First-principles data

According to r²SCAN, Ir1 O2 [P42/mnm] (rutile-type structure, shear on (010) along [001], other stresses relaxed) (remark: run without spin, though a magnetic state lies lower at the highest stress) has an interatomic distance of the most elongated Ir-O neighbor pair at 17.5% applied shear strain of 2.045 angstrom, an interatomic distance of the most elongated Ir-O neighbor pair at 21% applied shear strain of 2.061 angstrom, an interatomic distance of the most elongated Ir-O neighbor pair at 24.5% applied shear strain of 2.079 angstrom, an interatomic distance of the most elongated Ir-O neighbor pair at 28% applied shear strain of 2.097 angstrom, an interatomic distance of the most elongated Ir-O neighbor pair at 31.5% applied shear strain of 2.118 angstrom and an interatomic distance of the most elongated Ir-O neighbor pair at 35% applied shear strain of 2.139 angstrom.